Computed values

the gas-phase protolysis Rh(C2H4)2(acac) + N2H4 → Rh(NH2NH)(C2H4)2 + Hacac, Hacac: acetylacetone (enol), acac: acetylacetonate | ωB97M-V//ωB97X-D3(BJ) | Eckart tunneling coefficient of the highest-lying transition state at 100 °C: 1 | Eckart tunneling coefficient of the highest-lying transition state at 200 °C: 1 | Eckart tunneling coefficient of the highest-lying transition state at 300 °C: 1 | Eckart tunneling coefficient of the highest-lying transition state at 400 °C: 1
gas-phase protolysis MoO2(acac)2 + CH3CH(CH3)OH → MoO2(CH3CH(CH3)O)(acac) + Hacac, Hacac: acetylacetone (enol), acac: acetylacetonate | ωB97M-V//ωB97X-D3(BJ) | Eckart tunneling coefficient of the highest-lying transition state at 100 °C: 1 | Eckart tunneling coefficient of the highest-lying transition state at 200 °C: 1 | Eckart tunneling coefficient of the highest-lying transition state at 300 °C: 1 | Eckart tunneling coefficient of the highest-lying transition state at 400 °C: 1
the gas-phase oxidative addition Pt(CH3)2(CO)2 + H2O → PtH(CH3)2(OH)(CO)2 | ωB97M-V//ωB97X-D3(BJ) | Eckart tunneling coefficient of the highest-lying transition state at 100 °C: 3.7 | Eckart tunneling coefficient of the highest-lying transition state at 200 °C: 2.1 | Eckart tunneling coefficient of the highest-lying transition state at 300 °C: 1.6 | Eckart tunneling coefficient of the highest-lying transition state at 400 °C: 1.4